Compound & Space group & System & Functional & Remark & Result \\
\hline
IGZO & P2/m, monoclinic & P-for-O substitution (P$_{O}$), Ga and Zn ordered in rows, charge +2, spin 1/2, on the O site with 2 Ga and 2 Zn at a mean 2.03 Å, about C1 symmetry, nucleus: O with 1 Ga at 1.97 Å and 3 In at 2.18 to 2.38 Å, 2.73 Å from the atom with the most spin & HSE06 hybrid DFT & this charge is never the stable one & smallest-magnitude principal value of the ¹⁷O hyperfine tensor -5.57 MHz; ¹⁷O A-tensor eigenvalue of intermediate magnitude -5.88 MHz; ¹⁷O A-tensor eigenvalue of largest magnitude -30.6 MHz; core contribution to the ¹⁷O Fermi contact term 6.75 MHz \\
bare GaAs(110) surface & - & O atom (in ClMoO2; bonded to Mo, and to Ga of the surface; one of 2 alike) of the adsorbed product of the step MoO2Cl2 → MoO2Cl* + Cl*, surface coverage 0.74 nm⁻² & r2SCAN ΔSCF on r2SCAN+rVV10 geometries & not checked against measurements; the product may have lower forms & O 1s binding-energy shift excluding final-state relaxation, relative to O bound to Mo in gaseous MoO$_{2}$Cl$_{2}$ 0.35 eV \\
low quartz (silicon dioxide) & - & H–C defect pair (H$_{i}$–C$_{Si}$), charge 0, spin 1/2, about C1 symmetry, nucleus: O with 1 C at 1.37 Å and 1 Si at 1.65 Å, 1.37 Å from the atom with the most spin & r2SCAN on HSE06 geometries & this charge is never the stable one; in a test radical the isotropic part was over 25% off the all-electron value & isotropic part of the ¹⁷O hyperfine tensor -17.6 MHz; electron–nuclear dipolar coupling constant T for ¹⁷O (A∥ = A$_{iso}$ + 2T) -16.8 MHz \\
dizirconium silicide & I4/mcm, tetragonal & Si vacancy defect (v$_{Si}$) & r2SCAN meta-GGA & this method missed its lab check on diffusion in compounds & migration energy E$_{m}$ (∥ c) 1.61 eV; c-axis diffusion activation energy Q, E$_{f}$ + E$_{m}$, stoichiometric composition at 300 °C 4.12 eV \\
C15 Al$_{2}$Ca & - & r2SCAN lattice parameters and atomic positions & GGA-PBEsol & - & Sharvin conductance per unit area through the (001) plane 0.663 ×10¹⁵ S/m²; Sharvin conductance per unit area through the (110) plane 0.661 ×10¹⁵ S/m²; Sharvin conductance per unit area through the (111) plane 0.614 ×10¹⁵ S/m² \\
a Si dangling bond (backed by three N) near the interface of Si3N4 on the polar faces of Al0.25Ga0.75N & - & 5.1 Å into the amorphous Si3N4 from interface 2, the N face, (000-1), of Al0.25Ga0.75N against Si3N4, total charge 0, reaction: Si-H + H′2 → Si-H′ + HH′ & r2SCAN meta-GGA & one path at one site in one model; not checked against measurements & initial state (IS) energy with the noninteracting neutral passivated defect and H$_{2}$ gas molecule as the reference 0.46 eV; E(TS) w.r.t. isolated passivated site (q = 0) + gas-phase H$_{2}$ 2.74 eV \\
OH-terminated amorphous HfO$_{2}$ (6.7 OH nm⁻²) & - & H2O adsorbed on a full inhibitor layer of chlorotrimethylsilane (bound by SiMe3Cl + H* → SiC3H9* + HCl; 2.5 per nm²), cell footprint 1.19 nm², gas pressure set to 10 Pa & transition-state theory on optB88-vdW//r2SCAN+rVV10 & r2SCAN+rVV10 missed its lab check on layers' densities and losses; one patch of a glass that a learned potential made & common logarithm of the fraction of sites occupied by the intact molecule at equilibrium at 250 °C, disregarding reactions -3.7 \\
a-Si$_{3}$N$_{4}$ surface bearing 4.3 NH$_{2}$ groups and 4.3 NH groups per nm² & - & MoCl5 adsorbed on a full inhibitor layer of butylamine (bound by BuNH2 → C4H11N*; 1.7 per nm²), less one molecule per cell,, cell footprint 1.16 nm², gas pressure set to 10 Pa & transition-state theory on rev-vdW-DF2//r2SCAN+rVV10 & not checked against measurements; a better pose may have been missed; one patch of a glass that a learned potential made; the slab has a lower form; with estimated vibrations & common logarithm of the fraction of sites occupied by the intact molecule at equilibrium at 400 °C, disregarding reactions -2.3 \\
gaseous TaCl5(SMe2) & - & - & PBE0-D3(BJ) & - & magnitude of the dipole moment 4.78 D; HOMO eigenvalue -8.15 eV; calculated HOMO–LUMO gap 4.95 eV; E$_{ZPVE}$ 222.2 kJ mol⁻¹; absolute entropy at 298 K (standard state) 519 J/(mol K); harmonic frequency of the mode with the highest IR intensity 355 cm⁻¹ \\
H-transfer step from adsorbed CH$_{3}$CH$_{2}$OH to the Cu(111) surface, CH$_{3}$CH$_{2}$OH* → CH$_{3}$CH$_{2}$O* + H* & - & - & harmonic transition-state theory on RPBE//rev-vdW-DF2 & the reactant is unbound in this method, so this means little & log₁₀ of the forward rate constant k$_{f}$ (s⁻¹) at 200 °C 0.8; log₁₀ of the forward rate constant k$_{f}$ (s⁻¹) at 300 °C 2.9; log₁₀ of the forward rate constant k$_{f}$ (s⁻¹) at 400 °C 4.4 \\
the gas-phase dissociative ionization e⁻ + Ga(CH2tBu)Cl2 → Ga(CH2tBu)Cl⁺ + Cl + 2 e⁻ & - & - & B2GP-PLYP-D3(BJ)//ωB97X-D3(BJ) & not checked against measurements & 0 K thermochemical limit for the reaction 10.87 eV \\
bare GaN(10-10) & - & ordered monolayer of the thiol C12H26S (R-SH → RS* + H*, R = dodecyl, H* on a surface anion), 2.43 molecules per nm², 2 per cell & BEEF-vdW on rev-vdW-DF2 geometries & not checked against measurements & reaction energy per molecule relative to the uncoated surface and gas-phase molecules (negative = favorable) -3.24 eV \\
a 4-atom Cu cluster on bare InP(110) & - & unreacted with the surface & rev-vdW-DF2 & the same calculation in r2SCAN+rVV10 missed its lab check; an atom lies within the surface; rests on an intact structure that is metastable against reacting with the surface & energy of the heaped or upright form less the flat-lying form -0.35 eV \\
Pca2₁ ZrO$_{2}$ with 6.25% Sr on cation sites, compensated by vacancies on 3.12% of O sites & - & stress-free, one Zr$_{30}$Sr$_{2}$O$_{62}$ SQS, monodomain, 1 = long axis, 3 = polarization direction with fluorite as the nonpolar reference & GGA-PBEsol & not checked against measurements & piezoelectric stress coefficient e$_{33}$ -1.45 C/m2; piezoelectric stress coefficient e$_{31}$ -1.11 C/m2; piezoelectric stress coefficient e$_{32}$ -1.95 C/m2; piezoelectric stress coefficient e$_{15}$ -0.28 C/m2; piezoelectric stress coefficient e$_{24}$ 0.61 C/m2 \\
reaction HCl* → Cl* + H* on Co/Si-terminated CoSi(100) precovered with 8.5 Cl per nm² & - & 1.17 nm² surface supercell & r2SCAN+rVV10//rev-vdW-DF2 & the same calculation in rev-vdW-DF2 missed its lab check on clean surfaces' barriers; the surface itself rearranges; the layer rearranges into a higher form than its reference, and a lower one may exist; the slab's lower magnetic state isn't used & activation barrier for the back reaction starting from separately adsorbed products 0.48 eV \\
bare, step-free P6/mmm Zr$_{4}$Al$_{3}$(0001) surface with Al as the terminating layer & - & primitive surface unit cell & r2SCAN meta-GGA & not checked against measurements & R$_{inter}$ (fraction of electrons reflected into another band) 0.16 \\
pristine NiSi(010) in the Pnma setting with b as the smallest lattice parameter & - & O atom (bonded to N, and to Si of the surface) of intact adsorbed N2O, surface coverage 0.89 nm⁻² & r2SCAN ΔSCF on r2SCAN+rVV10 geometries & not checked against measurements; the thin slab distorts; the surface is metastable, as it has a lower form; at best metastable, as a reacted form is lower; a bond of the surface opens & O 1s core-electron binding energy shift (ΔCEBE) relative to O bound to N in an isolated N$_{2}$O molecule once the adsorbate-free substrate's work function is added -6.02 eV; initial-state component of the O 1s binding energy shift with respect to O bound to N in gaseous N$_{2}$O, vacuum-referenced by adding the adsorbate-free surface's work function -1.47 eV; final-state relaxation contribution to the O 1s chemical shift from oxygen bonded to nitrogen in the free N$_{2}$O molecule, vacuum-referenced by adding the adsorbate-free surface's work function -4.55 eV \\
one N atom replacing one O atom in amorphous In-Zn oxide (In:Zn atomic ratio 1:2) & - & O site originally coordinated by two Zn (2.02, 2.04 Å) and two In (2.09, 2.16 Å), Fermi level at the CBM, relative to ½N$_{2}$ and ½O$_{2}$ & DD-PBE0 & a learned potential made the glass; not checked against measurements, and a related check on crystals missed; one site in one model & formation energy in charge state +1 5.52 eV; formation energy in charge state -1 4.06 eV \\
the reaction RuCl2(CO)3* → RuCl2(CO)2* + CO* on Ru(0001) & - & - & rev-vdW-DF2 & this method missed its lab check; it probably has a faster way to split; further bonds break past the saddle & energy barrier for the surface reaction from the adsorbed initial state 0.20 eV; E$_{TS}$ − E(gas-phase reactant) -4.63 eV \\
amorphous In-Ga-Zn oxide (In:Ga:Zn = 4:2:3) & - & O atom (bonded to 2 Ga and 1 Zn; 1.88 Å from the defect) at interstitial H (charge -1; as a hydroxyl; nearest metals Zn at 2.7 Å, Ga at 2.7 Å, Zn at 2.7 Å, In at 2.8 Å and In at 3.0 Å) & LAK on r2SCAN geometries & such values missed their lab check; a learned potential made the glass; metals trap two of the electrons, and in HSE06 such forms are almost never as stable as charge +1; includes a lasting rearrangement of the glass & ¹⁷O C_Q 3.99 MHz \\
Pca2₁ Hf$_{0.5}$Zr$_{0.5}$O$_{2}$ with 3.12% Sr on cation sites, compensated by vacancies on 1.56% of O sites & - & one Zr$_{16}$Hf$_{15}$SrO$_{63}$ quasi-random supercell as a single-domain (111) film, equibiaxial strain of -1%, Voigt axes set with 1 on the long axis and 3 on the polarization vector counted from the fluorite structure & r2SCAN+rVV10 & not checked against measurements & elastic stiffness constant C$_{44}$ 91 GPa; elastic stiffness constant C$_{55}$ 91 GPa; elastic stiffness constant C$_{66}$ 124 GPa \\
amorphous In-Ga-Zn oxide (In:Ga:Zn = 1:3:6) & - & Zn atom (bonded to 3 O at 1.84 to 1.92 Å), defect-free, quenched sample 3 & r2SCAN with semicore states & such values missed their lab check; a learned potential made the glass & QCC C_Q for Zn-67 58.8 MHz \\
germanium (space group Fd-3m) substitutionally doped with indium to 6.8×10²⁰ atoms/cm³ (1.56 atomic percent) & - & neutral dopants arranged periodically, fixed undoped r2SCAN cell, without spin-orbit interaction, E$_{c}$ evaluated at L & LAK on r2SCAN geometries & not checked against measurements & valence band maximum relative to the Fermi level 0.303 eV; height of the conduction-band minimum (CBM) above the Fermi energy 0.972 eV \\
interfacial Mn at coincident Cu(111)/W(110) & - & 1.11 nm² of interface per solute atom, supercell with 10:8 surface cells, rotation angle 5.3°, in-plane strains in W of -0.3% and -2.3% & RPBE & not checked against measurements; an idealized interface, with no sites tried inside the W & impurity segregation energy from substitutional solution in bulk copper, energetically most favourable site (negative if bound) -0.21 eV \\